compound & space group & case & theory & remark & electron affinity [eV] \\
\hline
orthorhombic Sr$_2$Sn intermetallic & Pnma, No. 62 & (001)-oriented surface, film 10.0 angstroms in thickness & HSEsol & - & 2.24 \\
lead tin sulfide Pb$_2$SnS$_3$ & - & (100) surface slab, thickness ≈ 8 Å, indexed as {110} in the underlying cubic cell & vdW-DF-cx & - & 3.41 \\
Rb2WF4Cl2 & C2/m & (010) surface, 6.2 Å film & r2SCAN+SOC & - & 2.44 \\
rhombohedral thallium manganese tin chloride Tl$_2$MnSnCl$_6$(11$\bar{2}$0) surface & R$\bar{3}$, No. 148 & film 11.1 angstroms in thickness & PBEsol & not the ground state & 3.80 \\
monoclinic Ga$_5$P$_2$As$_2$Sb(100) surface & C2, No. 5 & film 13.4 angstroms in thickness & r2SCAN & - & 3.60 \\
rhombohedral ZrBrCl & R3m, No. 160 & isolated sheet, 1L & BEEF-vdW & doubtful & 3.58 \\
orthorhombic magnesium telluride(010) surface & Pmmn, No. 59 & film 21.0 angstroms in thickness & SCAN+rVV10 & - & 3.12 \\
Ge$_2$PtSe$_2$Te$_2$ & - & gallium on the germanium site (GaGe) in a sheet, substitution level 1/10 & N12-SX & doubtful & 5.47 \\
orthorhombic Ag$_3$PTe$_4$(100) surface & Pmn2$_1$, No. 31 & film 4.3 angstroms in thickness & SOGGA & - & 4.05 \\
monoclinic RbCaBrI$_2$(010) surface & P2$_1$/m, No. 11 & film 4.6 angstroms in thickness & HSE06 & - & 2.08 \\
Cu2ZrS3 & P21/m & sheet, 1 layer & rVV10 & - & 4.84 \\
AsS$_2$ & - & neutral sulfur monovacancy (VS) (next to 1 S) in a sheet, periodic cell with 30 atoms & r2SCAN & - & 3.79 \\
tetragonal yttrium titanium oxysulfide(101) surface & I4/mmm, No. 139 & film 7.4 angstroms in thickness & r2SCAN+rVV10 & - & 3.63 \\
Na3LaCl6 & R-3 & (11-20) surface, 3.5 Å film & PBEsol+D3(BJ) & - & 2.34 \\
Sb6S4Te5 & Cm & sheet, 1 layer & r2SCAN+rVV10+SOC & doubtful & 4.47 \\
In3Ga2PSb4 & R3m & (11-20) surface, 8.8 Å film & PBEsol & - & 3.99 \\
monoclinic Bi$_2$Sb$_2$STe$_5$ & P2/m, No. 10 & isolated sheet, 1L & r2SCAN+D3(BJ) & - & 4.38 \\
indium aluminum chloride InAlCl$_6$ & - & sulfur on the chlorine site (SCl) in a sheet, substitution level 1/24 & HSE06 & doubtful & 5.92 \\
rhombohedral magnesium copper selenide MgCu$_2$Se$_2$(11$\bar{2}$0) surface & R$\bar{3}$m, No. 166 & film 7.8 angstroms in thickness & optB86b-vdW & - & 4.35 \\
orthorhombic lead cadmium sulfide Pb$_4$CdS$_5$(100) surface & Immm, No. 71 & film 8.2 angstroms in thickness & rev-vdW-DF2 & doubtful: the cells may differ in a second way, such as a distortion that only some of them made, so their differences needn't come from the stated change & 3.51 \\
trigonal LiLuSTe(11$\bar{2}$0) surface & P3m1, No. 156 & film 10.2 angstroms in thickness & HISS+SOC & - & 2.73 \\
tetragonal calcium aluminum selenide CaAl$_2$Se$_4$(100) surface & I422, No. 97 & film 3.7 angstroms in thickness & HSE06 & - & 2.83 \\
monoclinic calcium pyroniobate(110) surface & C2/m, No. 12 & film 10.9 angstroms in thickness & PBEsol & - & 2.77 \\
monoclinic lithium orthoantimonate(010) surface & P2/c, No. 13 & film 12.2 angstroms in thickness & EV93 & - & 3.70 \\